amorphous InGaZnO4 (a-InGaZnO4), O atom (neighbours In at 2.05 Å (which has 5 O), In at 2.06 Å (5 O), In at 2.19 Å (6 O)), pristine, quenched model 4, 1 eV broadening, energies calibrated against the measured ZnO peak
functional: r2SCAN with half a core hole
remark: such values missed their lab check; a learned potential made the glass
onset of the O K-edge absorption (where the cross-section reaches 0.25 Mb): 530.93 eV
centroid of the O K-edge absorption (over 528 to 548 eV): 538.43 eV
peak energy of the O K-edge absorption (1st of 2 peaks): 533.2 eV
peak energy of the O K-edge absorption (2nd of 2 peaks): 537.3 eV